InF₃ surface with (01-12) orientation, reaction In(C2H5)* + F* + C2H6(g) → In(C2H5)2* + HF(g) at a top In atom (originally bonded to 6 F), surface unit cell of 1.17 nm² by ωB97M-V//r²SCAN+rVV10 (remark: not checked against measurements; a state may be metastable) -> reaction energy of the ligand's uptake 2.07 eV
fluorinated monoclinic HfO₂(-111) surface at a F coverage of 18.3 nm⁻², reaction HfCl2* + F* + HCl(g) → HfCl3* + HF(g) at a top Hf atom (originally bonded to already come out onto the surface, 6.3 Å from its site, and has 6 F), with surface reconstruction, 1.31 nm² surface cell by ωB97M-V//r²SCAN+rVV10 (remark: not checked against measurements; the surface has many rebuilt forms, and lower ones may exist; the surface is metastable, as it has a lower form) -> reaction energy of the ligand's uptake 0.24 eV
YF3(010), reaction Y(acac)2* + F* + Sn(acac)2(g) → Y(acac)3* + SnF(acac)(g) at a top Y atom (originally bonded to 8 F), 1.66 nm² cell by HSE06-D3(BJ)//r²SCAN+rVV10 (remark: not checked against measurements; a state may be metastable) -> reaction energy of the ligand's uptake 0.25 eV
fluorinated rutile SnO2(110), with 9.3 F per nm², reaction Sn(hfac)* + F* + Hhfac(g) → Sn(hfac)2* + HF(g) at a top Sn atom (originally bonded to 5 O and 1 F), 1.29 nm² cell by r²SCAN+rVV10 (remark: not checked against measurements; a state may be metastable; crowded by its periodic images; sensitive to the slab's thickness) -> reaction energy of the ligand's uptake 1.73 eV